Compound  System  Method  Remark  Result
abstraction reaction TaF5 + CH3 → TaF4 + CH3F in the gas phase  -  transition-state theory with Eckart tunneling on r2SCAN-D4//ωB97X-D3(BJ)  not checked against measurements; strong spin-orbit coupling is left out  log10 of the rate constant in cm³ molecule⁻¹ s⁻¹ (100 °C, high-pressure limit) -30.3; log10 of the rate constant in cm³ molecule⁻¹ s⁻¹ (200 °C, high-pressure limit) -26.4; log10 of the rate constant in cm³ molecule⁻¹ s⁻¹ (300 °C, high-pressure limit) -23.9; log10 of the rate constant in cm³ molecule⁻¹ s⁻¹ (400 °C, high-pressure limit) -22.1
gas-phase reaction Al(CH3CH(CH3)O)(CH3)2 + SiCl(OSiH3)3 → Al(CH3)2Cl + Si(OSiH3)3(OCH(CH3)2)  second reactant: a molecular model of a chloride; surface modeled: silica  transition-state theory with Eckart tunneling on PBE0-D3(BJ)//ωB97X-D3(BJ)  not checked against measurements; overstated, as the saddle lies below the reactants  log10 of the rate constant in cm³ molecule⁻¹ s⁻¹ (100 °C, high-pressure limit) -15.6; log10 of the rate constant in cm³ molecule⁻¹ s⁻¹ (200 °C, high-pressure limit) -16.1; log10 of the rate constant in cm³ molecule⁻¹ s⁻¹ (300 °C, high-pressure limit) -16.4; log10 of the rate constant in cm³ molecule⁻¹ s⁻¹ (400 °C, high-pressure limit) -16.6
addition OsO4(g) + H2(g) → OsH(O)3(OH)(g)  -  transition-state theory with Eckart tunneling on r2SCAN-D4//ωB97X-D3(BJ)  not checked against measurements; may be far slower at low pressure  log10 of the rate constant in cm³ molecule⁻¹ s⁻¹ (100 °C, high-pressure limit) -39.4; log10 of the rate constant in cm³ molecule⁻¹ s⁻¹ (200 °C, high-pressure limit) -34.2; log10 of the rate constant in cm³ molecule⁻¹ s⁻¹ (300 °C, high-pressure limit) -30.4; log10 of the rate constant in cm³ molecule⁻¹ s⁻¹ (400 °C, high-pressure limit) -27.7
addition MoO2Br2(g) + Si2H6(g) → MoO(SiH3O)(SiH3)Br2(g)  -  transition-state theory with Eckart tunneling on PW6B95-D3(BJ)//ωB97X-D3(BJ)  not checked against measurements; may be far slower at low pressure  log10 of the rate constant in cm³ molecule⁻¹ s⁻¹ (100 °C, high-pressure limit) -32.4; log10 of the rate constant in cm³ molecule⁻¹ s⁻¹ (200 °C, high-pressure limit) -28.8; log10 of the rate constant in cm³ molecule⁻¹ s⁻¹ (300 °C, high-pressure limit) -26.4; log10 of the rate constant in cm³ molecule⁻¹ s⁻¹ (400 °C, high-pressure limit) -24.7
abstraction reaction RuCl4 + SiH3 → RuCl3 + SiH3Cl in the gas phase  -  transition-state theory with Eckart tunneling on ωB97M-V//ωB97X-D3(BJ)  not checked against measurements; in ωB97M-V at 300 °C it's limited by collisions, so only an upper bound; a ground state's spin is unsure; needs a change of spin, so may be far slower; overstated, as the saddle lies below the reactants  log10 of the rate constant in cm³ molecule⁻¹ s⁻¹ (100 °C, quartet path, high-pressure limit) -9.4; log10 of the rate constant in cm³ molecule⁻¹ s⁻¹ (200 °C, quartet path, high-pressure limit) -9.3; log10 of the rate constant in cm³ molecule⁻¹ s⁻¹ (300 °C, quartet path, high-pressure limit) -9.3; log10 of the rate constant in cm³ molecule⁻¹ s⁻¹ (400 °C, quartet path, high-pressure limit) -9.2
gas-phase reaction MoOF4 + HOSiH2OSiH2OH → MoO(OSiH2OSiH2OH)F3 + HF  second reactant: a molecular model of a pair of neighbouring silanols; surface modeled: silica  transition-state theory with Eckart tunneling on r2SCAN-D4//ωB97X-D3(BJ)  not checked against measurements; a proton relay through the neighboring OH wasn't searched, and can be far lower  log10 of the rate constant in cm³ molecule⁻¹ s⁻¹ (100 °C, high-pressure limit) -15.5; log10 of the rate constant in cm³ molecule⁻¹ s⁻¹ (200 °C, high-pressure limit) -15.6; log10 of the rate constant in cm³ molecule⁻¹ s⁻¹ (300 °C, high-pressure limit) -15.6; log10 of the rate constant in cm³ molecule⁻¹ s⁻¹ (400 °C, high-pressure limit) -15.6
the gas-phase ligand exchange Ti(CH3)Cl3 + SiH2Cl2 → TiCl4 + SiH2ClCH3  -  transition-state theory with Eckart tunneling on r2SCAN-D4//ωB97X-D3(BJ)  not checked against measurements  log10 of the rate constant in cm³ molecule⁻¹ s⁻¹ (100 °C, high-pressure limit) -30.5; log10 of the rate constant in cm³ molecule⁻¹ s⁻¹ (200 °C, high-pressure limit) -27.5; log10 of the rate constant in cm³ molecule⁻¹ s⁻¹ (300 °C, high-pressure limit) -25.5; log10 of the rate constant in cm³ molecule⁻¹ s⁻¹ (400 °C, high-pressure limit) -24.0
gas-phase reaction Al(CH3)3 + cyclo[NHSiH2NHSiH2] → Al(NHSiH2NHSiH2CH3)(CH3)2  second reactant: a molecular model of a silazane ring of two Si; surface modeled: silicon nitride  transition-state theory with Eckart tunneling on PW6B95-D3(BJ)//ωB97X-D3(BJ)  not checked against measurements; a structure keeps a stray imaginary mode; overstated, as the saddle lies below the reactants  log10 of the rate constant in cm³ molecule⁻¹ s⁻¹ (100 °C, high-pressure limit) -11.5; log10 of the rate constant in cm³ molecule⁻¹ s⁻¹ (200 °C, high-pressure limit) -12.3; log10 of the rate constant in cm³ molecule⁻¹ s⁻¹ (300 °C, high-pressure limit) -12.8; log10 of the rate constant in cm³ molecule⁻¹ s⁻¹ (400 °C, high-pressure limit) -13.1
gas-phase protolysis Ir(EtCp)(cod) + HCOOH → Ir(HCOO)(cod) + EtCpH  EtCpH: 1-ethylcyclopentadiene, cod: 1,5-cyclooctadiene  transition-state theory with Eckart tunneling on r2SCAN-D4//ωB97X-D3(BJ)  the same calculation in ωB97M-V missed its lab check on rates  log10 of the rate constant in cm³ molecule⁻¹ s⁻¹ (100 °C, high-pressure limit) -24.2; log10 of the rate constant in cm³ molecule⁻¹ s⁻¹ (200 °C, high-pressure limit) -22.2; log10 of the rate constant in cm³ molecule⁻¹ s⁻¹ (300 °C, high-pressure limit) -21.0; log10 of the rate constant in cm³ molecule⁻¹ s⁻¹ (400 °C, high-pressure limit) -20.0
addition MoO2I2(g) + H2(g) → MoH(O)(OH)I2(g)  -  transition-state theory with Eckart tunneling on PBE0-D3(BJ)//ωB97X-D3(BJ)  not checked against measurements; may be far slower at low pressure  log10 of the rate constant in cm³ molecule⁻¹ s⁻¹ (100 °C, high-pressure limit) -33.3; log10 of the rate constant in cm³ molecule⁻¹ s⁻¹ (200 °C, high-pressure limit) -29.1; log10 of the rate constant in cm³ molecule⁻¹ s⁻¹ (300 °C, high-pressure limit) -26.1; log10 of the rate constant in cm³ molecule⁻¹ s⁻¹ (400 °C, high-pressure limit) -24.0
gas-phase abstraction Ta((CH3)3CN)(N(CH3)2)3 + H → Ta((CH3)3CN)(CH3NCH2)(N(CH3)2)2 + H2  -  transition-state theory with Eckart tunneling on ωB97M-V//ωB97X-D3(BJ)  not checked against measurements  log10 of the rate constant in cm³ molecule⁻¹ s⁻¹ (100 °C, high-pressure limit) -12.5; log10 of the rate constant in cm³ molecule⁻¹ s⁻¹ (200 °C, high-pressure limit) -12.0; log10 of the rate constant in cm³ molecule⁻¹ s⁻¹ (300 °C, high-pressure limit) -11.7; log10 of the rate constant in cm³ molecule⁻¹ s⁻¹ (400 °C, high-pressure limit) -11.4
the gas-phase ligand exchange SiHCl3 + Al(N(CH3)2)3 → SiCl3N(CH3)2 + AlH(N(CH3)2)2  -  transition-state theory with Eckart tunneling on PBE0-D3(BJ)//ωB97X-D3(BJ)  not checked against measurements; part of the path wasn't followed, so the barrier may be higher; a far lower saddle may exist  log10 of the rate constant in cm³ molecule⁻¹ s⁻¹ (100 °C, high-pressure limit) -16.8; log10 of the rate constant in cm³ molecule⁻¹ s⁻¹ (200 °C, high-pressure limit) -16.6; log10 of the rate constant in cm³ molecule⁻¹ s⁻¹ (300 °C, high-pressure limit) -16.4; log10 of the rate constant in cm³ molecule⁻¹ s⁻¹ (400 °C, high-pressure limit) -16.2
gas-phase reaction Ru(C2H5)Cp(CO)2 + SiH(NH2)3 → RuHCp(CO)2 + Si(NH2)3(CH2CH3)  second reactant: a molecular model of a hydride on nitride; surface modeled: silicon nitride  transition-state theory with Eckart tunneling on PW6B95-D3(BJ)//ωB97X-D3(BJ)  not checked against measurements; part of the path wasn't followed, so the barrier may be higher  log10 of the rate constant in cm³ molecule⁻¹ s⁻¹ (100 °C, high-pressure limit) -40.1; log10 of the rate constant in cm³ molecule⁻¹ s⁻¹ (200 °C, high-pressure limit) -35.0; log10 of the rate constant in cm³ molecule⁻¹ s⁻¹ (300 °C, high-pressure limit) -31.6; log10 of the rate constant in cm³ molecule⁻¹ s⁻¹ (400 °C, high-pressure limit) -29.2
gas-phase ligand exchange Si(CH3)3(N(CH3)2) + AlH3 → SiH(CH3)3 + AlH2(N(CH3)2)  -  transition-state theory with Eckart tunneling on PW6B95-D3(BJ)//ωB97X-D3(BJ)  not checked against measurements; overstated, as the saddle lies below the reactants  log10 of the rate constant in cm³ molecule⁻¹ s⁻¹ (100 °C, high-pressure limit) -12.4; log10 of the rate constant in cm³ molecule⁻¹ s⁻¹ (200 °C, high-pressure limit) -12.9; log10 of the rate constant in cm³ molecule⁻¹ s⁻¹ (300 °C, high-pressure limit) -13.2; log10 of the rate constant in cm³ molecule⁻¹ s⁻¹ (400 °C, high-pressure limit) -13.4
gas-phase protolysis Ru(EtCp)2 + HCOOH → Ru(EtCp)(HCOO) + EtCpH  EtCpH: 1-ethylcyclopentadiene  transition-state theory with Eckart tunneling on PBE0-D3(BJ)//ωB97X-D3(BJ)  the same calculation in ωB97M-V missed its lab check on rates  log10 of the rate constant in cm³ molecule⁻¹ s⁻¹ (100 °C, high-pressure limit) -38.9; log10 of the rate constant in cm³ molecule⁻¹ s⁻¹ (200 °C, high-pressure limit) -33.8; log10 of the rate constant in cm³ molecule⁻¹ s⁻¹ (300 °C, high-pressure limit) -30.4; log10 of the rate constant in cm³ molecule⁻¹ s⁻¹ (400 °C, high-pressure limit) -28.0
the gas-phase reaction CoCp(CO)2 + C6H5OH → Co(OC6H5)(CO)2 + CpH  second reactant: a molecular model of a phenolic hydroxyl; surface modeled: an oxidised carbon mask, or a resist  transition-state theory with Eckart tunneling on ωB97M-V//ωB97X-D3(BJ)  not checked against measurements; needs a change of spin, so may be far slower  log10 of the rate constant in cm³ molecule⁻¹ s⁻¹ (100 °C, triplet path, high-pressure limit) -26.4; log10 of the rate constant in cm³ molecule⁻¹ s⁻¹ (200 °C, triplet path, high-pressure limit) -23.9; log10 of the rate constant in cm³ molecule⁻¹ s⁻¹ (300 °C, triplet path, high-pressure limit) -22.3; log10 of the rate constant in cm³ molecule⁻¹ s⁻¹ (400 °C, triplet path, high-pressure limit) -21.1
bimolecular oxidative-addition reaction between Mo(CO)5(g) and CH4(g) producing MoH(CH3)(CO)5(g)  -  transition-state theory with Eckart tunneling on PBE0-D3(BJ)//ωB97X-D3(BJ)  the same calculation in ωB97M-V missed its lab check on rates; may be far slower at low pressure  log10 of the rate constant in cm³ molecule⁻¹ s⁻¹ (100 °C, high-pressure limit) -27.5; log10 of the rate constant in cm³ molecule⁻¹ s⁻¹ (200 °C, high-pressure limit) -24.3; log10 of the rate constant in cm³ molecule⁻¹ s⁻¹ (300 °C, high-pressure limit) -22.1; log10 of the rate constant in cm³ molecule⁻¹ s⁻¹ (400 °C, high-pressure limit) -20.5
addition MoOCl3(g) + SiH4(g) → MoH(SiH3O)Cl3(g)  -  transition-state theory with Eckart tunneling on CCSD(T)//ωB97X-D3(BJ)  not checked against measurements; may be far slower at low pressure; its basis overbinds saddles with such heavy atoms, so the barrier is probably too low  log10 of the rate constant in cm³ molecule⁻¹ s⁻¹ (100 °C, high-pressure limit) -24.9; log10 of the rate constant in cm³ molecule⁻¹ s⁻¹ (200 °C, high-pressure limit) -22.5; log10 of the rate constant in cm³ molecule⁻¹ s⁻¹ (300 °C, high-pressure limit) -21.0; log10 of the rate constant in cm³ molecule⁻¹ s⁻¹ (400 °C, high-pressure limit) -19.8
abstraction reaction Ni(dmap)2(g) + H(g) → Ni(CH3N(CH3)CH2CH(CH2)O)(dmap)(g) + H2(g)  dmap: 1-dimethylamino-2-propoxide  transition-state theory with Eckart tunneling on PW6B95-D3(BJ)//ωB97X-D3(BJ)  not checked against measurements; spin-contaminated  log10 of the rate constant in cm³ molecule⁻¹ s⁻¹ (100 °C, high-pressure limit) -14.6; log10 of the rate constant in cm³ molecule⁻¹ s⁻¹ (200 °C, high-pressure limit) -13.8; log10 of the rate constant in cm³ molecule⁻¹ s⁻¹ (300 °C, high-pressure limit) -13.2; log10 of the rate constant in cm³ molecule⁻¹ s⁻¹ (400 °C, high-pressure limit) -12.7
homogeneous gas reaction of VOCl3 with CO yielding VCl3 and CO2 by transfer of an oxygen atom  -  transition-state theory with Eckart tunneling on PW6B95-D3(BJ)//ωB97X-D3(BJ)  the same calculation in ωB97M-V missed its lab check on rates; spin-contaminated; part of the path wasn't followed, so the barrier may be higher; needs a change of spin, so may be far slower  log10 of the rate constant in cm³ molecule⁻¹ s⁻¹ (100 °C, singlet path, high-pressure limit) -31.2; log10 of the rate constant in cm³ molecule⁻¹ s⁻¹ (200 °C, singlet path, high-pressure limit) -27.2; log10 of the rate constant in cm³ molecule⁻¹ s⁻¹ (300 °C, singlet path, high-pressure limit) -24.6; log10 of the rate constant in cm³ molecule⁻¹ s⁻¹ (400 °C, singlet path, high-pressure limit) -22.8
exchange reaction GeCl4(g) + SiH2I2(g) → GeCl3I(g) + SiH2ClI(g)  -  transition-state theory with Eckart tunneling on CCSD(T)//ωB97X-D3(BJ)  not checked against measurements; its basis overbinds saddles with such heavy atoms, so the barrier is probably too low  log10 of the rate constant in cm³ molecule⁻¹ s⁻¹ (100 °C, high-pressure limit) -36.6; log10 of the rate constant in cm³ molecule⁻¹ s⁻¹ (200 °C, high-pressure limit) -32.0; log10 of the rate constant in cm³ molecule⁻¹ s⁻¹ (300 °C, high-pressure limit) -29.0; log10 of the rate constant in cm³ molecule⁻¹ s⁻¹ (400 °C, high-pressure limit) -26.9
gas-phase silylation reaction HfI4 + SiH4 → Hf(SiH3)I3 + HI  -  transition-state theory with Eckart tunneling on ωB97M-V//ωB97X-D3(BJ)  not checked against measurements  log10 of the rate constant in cm³ molecule⁻¹ s⁻¹ (100 °C, high-pressure limit) -40.2; log10 of the rate constant in cm³ molecule⁻¹ s⁻¹ (200 °C, high-pressure limit) -34.2; log10 of the rate constant in cm³ molecule⁻¹ s⁻¹ (300 °C, high-pressure limit) -30.3; log10 of the rate constant in cm³ molecule⁻¹ s⁻¹ (400 °C, high-pressure limit) -27.4
exchange reaction Al(CH3)2Cl(g) + Si2H6(g) → AlH(CH3)Cl(g) + CH3SiH2SiH3(g)  -  transition-state theory with Eckart tunneling on PW6B95-D3(BJ)//ωB97X-D3(BJ)  not checked against measurements  log10 of the rate constant in cm³ molecule⁻¹ s⁻¹ (100 °C, high-pressure limit) -27.7; log10 of the rate constant in cm³ molecule⁻¹ s⁻¹ (200 °C, high-pressure limit) -25.0; log10 of the rate constant in cm³ molecule⁻¹ s⁻¹ (300 °C, high-pressure limit) -23.3; log10 of the rate constant in cm³ molecule⁻¹ s⁻¹ (400 °C, high-pressure limit) -22.0
homogeneous gas reaction of PtCl2(CO) with N2O yielding PtOCl2(CO) and N2 by transfer of an oxygen atom  -  transition-state theory with Eckart tunneling on ωB97M-V//ωB97X-D3(BJ)  this method missed its lab check on rates; needs a change of spin, so may be far slower; strong spin-orbit coupling is left out  log10 of the rate constant in cm³ molecule⁻¹ s⁻¹ (100 °C, singlet path, high-pressure limit) -28.1; log10 of the rate constant in cm³ molecule⁻¹ s⁻¹ (200 °C, singlet path, high-pressure limit) -24.8; log10 of the rate constant in cm³ molecule⁻¹ s⁻¹ (300 °C, singlet path, high-pressure limit) -22.7; log10 of the rate constant in cm³ molecule⁻¹ s⁻¹ (400 °C, singlet path, high-pressure limit) -21.1
abstraction reaction Al(CH3)2Cl + CH3 → Al(CH2)(CH3)Cl + CH4 in the gas phase  -  transition-state theory with Eckart tunneling on PBE0-D3(BJ)//ωB97X-D3(BJ)  -  log10 of the rate constant in cm³ molecule⁻¹ s⁻¹ (100 °C, high-pressure limit) -16.7; log10 of the rate constant in cm³ molecule⁻¹ s⁻¹ (200 °C, high-pressure limit) -16.0; log10 of the rate constant in cm³ molecule⁻¹ s⁻¹ (300 °C, high-pressure limit) -15.4; log10 of the rate constant in cm³ molecule⁻¹ s⁻¹ (400 °C, high-pressure limit) -15.0
the gas-phase reaction HCl + Si(CH3)(OSiH3)3 → CH4 + SiCl(OSiH3)3  second reactant: a molecular model of a methyl; surface modeled: a low-k organosilicate  transition-state theory with Eckart tunneling on ωB97M-V//ωB97X-D3(BJ)  not checked against measurements  log10 of the rate constant in cm³ molecule⁻¹ s⁻¹ (100 °C, high-pressure limit) -36.2; log10 of the rate constant in cm³ molecule⁻¹ s⁻¹ (200 °C, high-pressure limit) -31.4; log10 of the rate constant in cm³ molecule⁻¹ s⁻¹ (300 °C, high-pressure limit) -28.3; log10 of the rate constant in cm³ molecule⁻¹ s⁻¹ (400 °C, high-pressure limit) -26.0
the gas-phase protolysis HfCl4 + H2O2 → Hf(OOH)Cl3 + HCl  -  transition-state theory with Eckart tunneling on r2SCAN-D4//ωB97X-D3(BJ)  the same calculation in ωB97M-V missed its lab check on rates  log10 of the rate constant in cm³ molecule⁻¹ s⁻¹ (100 °C, high-pressure limit) -12.1; log10 of the rate constant in cm³ molecule⁻¹ s⁻¹ (200 °C, high-pressure limit) -12.5; log10 of the rate constant in cm³ molecule⁻¹ s⁻¹ (300 °C, high-pressure limit) -12.7; log10 of the rate constant in cm³ molecule⁻¹ s⁻¹ (400 °C, high-pressure limit) -12.8
gas-phase reaction Al(CH3CH(CH3)O)(CH3)2 + Si(OCH3)(OSiH3)3 → Al(OSi(OSiH3)3)(CH3CH(CH3)O)(CH3) + C2H6  second reactant: a molecular model of a methoxy group; surface modeled: silica  transition-state theory with Eckart tunneling on PW6B95-D3(BJ)//ωB97X-D3(BJ)  not checked against measurements  log10 of the rate constant in cm³ molecule⁻¹ s⁻¹ (100 °C, high-pressure limit) -38.4; log10 of the rate constant in cm³ molecule⁻¹ s⁻¹ (200 °C, high-pressure limit) -34.3; log10 of the rate constant in cm³ molecule⁻¹ s⁻¹ (300 °C, high-pressure limit) -31.4; log10 of the rate constant in cm³ molecule⁻¹ s⁻¹ (400 °C, high-pressure limit) -29.4
gas-phase conversion of Zn(CH3)2 to Zn(HCOO)(CH3) via protonolysis by HCOOH with release of CH4  -  transition-state theory with Eckart tunneling on CCSD(T)//ωB97X-D3(BJ)  the same calculation in ωB97M-V missed its lab check on rates; its basis overbinds saddles with such heavy atoms, so the barrier is probably too low  log10 of the rate constant in cm³ molecule⁻¹ s⁻¹ (100 °C, high-pressure limit) -14.9; log10 of the rate constant in cm³ molecule⁻¹ s⁻¹ (200 °C, high-pressure limit) -14.7; log10 of the rate constant in cm³ molecule⁻¹ s⁻¹ (300 °C, high-pressure limit) -14.6; log10 of the rate constant in cm³ molecule⁻¹ s⁻¹ (400 °C, high-pressure limit) -14.4
gas-phase conversion of SiH2Cl2 to SiH2ClNHC(CH3)3 via protonolysis by (CH3)3CNH2 with release of HCl  -  transition-state theory with Eckart tunneling on CCSD(T)//ωB97X-D3(BJ)  the same calculation in ωB97M-V missed its lab check on rates  log10 of the rate constant in cm³ molecule⁻¹ s⁻¹ (100 °C, high-pressure limit) -18.1; log10 of the rate constant in cm³ molecule⁻¹ s⁻¹ (200 °C, high-pressure limit) -17.5; log10 of the rate constant in cm³ molecule⁻¹ s⁻¹ (300 °C, high-pressure limit) -17.1; log10 of the rate constant in cm³ molecule⁻¹ s⁻¹ (400 °C, high-pressure limit) -16.8
the gas-phase oxidative addition Ir(acac)(CO) + CH3OH → IrH(CH3O)(acac)(CO)  acac: acetylacetonate  transition-state theory with Eckart tunneling on r2SCAN-D4//ωB97X-D3(BJ)  the same calculation in ωB97M-V missed its lab check on rates; overstated, as the saddle lies below the reactants; may be far slower at low pressure  log10 of the rate constant in cm³ molecule⁻¹ s⁻¹ (100 °C, high-pressure limit) -9.4; log10 of the rate constant in cm³ molecule⁻¹ s⁻¹ (200 °C, high-pressure limit) -9.3; log10 of the rate constant in cm³ molecule⁻¹ s⁻¹ (300 °C, high-pressure limit) -9.3; log10 of the rate constant in cm³ molecule⁻¹ s⁻¹ (400 °C, high-pressure limit) -9.5
exchange reaction In(CH3)3(g) + SiH2I2(g) → In(CH3)2I(g) + SiH2ICH3(g)  -  transition-state theory with Eckart tunneling on r2SCAN-D4//ωB97X-D3(BJ)  not checked against measurements  log10 of the rate constant in cm³ molecule⁻¹ s⁻¹ (100 °C, high-pressure limit) -24.6; log10 of the rate constant in cm³ molecule⁻¹ s⁻¹ (200 °C, high-pressure limit) -22.7; log10 of the rate constant in cm³ molecule⁻¹ s⁻¹ (300 °C, high-pressure limit) -21.5; log10 of the rate constant in cm³ molecule⁻¹ s⁻¹ (400 °C, high-pressure limit) -20.6